First-principles data

| compound | symmetry | method | computed absorption onset relative to the band gap [eV] | optical absorption edge at 10 μm⁻¹ (direct transitions only) [eV] | direct absorption coefficient at 589 nm [per μm] | limiting efficiency of a 0.5-micrometre-thick solar cell based on the direct absorption spectrum [%] |
|---|---|---|---|---|---|---|
| Sr6Cu(CN2)2N3 | P21/c | r2SCAN shifted to the HSE06 gap | 0.12 | 3.17 | 0.00 | 13.1 |